DFT results

formula, symmetry, case, functional, formation energy with Fermi level at valence band top (charge +1) [eV], formation energy with Fermi level at valence band top (charge -1) [eV]
Ba4AgAuO6, "Cmcm, #63", "La_Ba, 8g site at (0.15, 0.93, 0.25), under growth conditions most favorable to the defect", r²SCAN with HSE06 band edges, -0.42, 3.77